Calculated properties

potassium manganese neptunium oxide (K₄MnNp₃O₁₂) (Im-3m, cubic)
functional: r²SCAN
volume per atom: 15 Å3/atom

Fr3CrH6 (Fm-3m)
functional: r²SCAN
volume per atom: 21 Å3/atom

titanium iridium carbide (Ti₄IrC₂) (Cmcm, orthorhombic)
functional: r²SCAN
volume per atom: 13 Å3/atom

La₂Ni₄AsP₃ (P-4m2, tetragonal)
functional: r²SCAN
volume per atom: 16 Å3/atom

Sc-Zr-Cu compound ScZrCu (Fmmm, orthorhombic)
functional: r²SCAN
volume per atom: 19 Å3/atom

La2Mg16Ga (R3m)
functional: r²SCAN
volume per atom: 24 Å3/atom

Cu3RuF8 (P21)
functional: r2SCAN+U
volume per atom: 12 Å3/atom

Pb(N₃)Br (Pnma, orthorhombic)
functional: r²SCAN
volume per atom: 19 Å3/atom

Ba₂USe₂S₂ (I4/mmm, tetragonal)
functional: r2SCAN+rVV10
volume per atom: 32 Å3/atom

PdPtGe (P63mc)
functional: r²SCAN
volume per atom: 16 Å3/atom

MoCr10C3 (Fm-3m)
functional: r²SCAN
volume per atom: 11 Å3/atom

copper tin sulfide (Cu₃Sn₃S₈) (R-3m, rhombohedral)
functional: r²SCAN
volume per atom: 20 Å3/atom

TlRuF6 (R-3m)
functional: r²SCAN
volume per atom: 16 Å3/atom

nickel iridium germanide (Ni₅IrGe₂) (Pbam, orthorhombic)
functional: r²SCAN
volume per atom: 12 Å3/atom

Ti-Pt-Zn compound TiPt₅Zn₄ (P4/mmm, tetragonal)
functional: r²SCAN
volume per atom: 14 Å3/atom

CuPtSbO₆ (C2/c, monoclinic)
functional: r2SCAN+U
volume per atom: 11 Å3/atom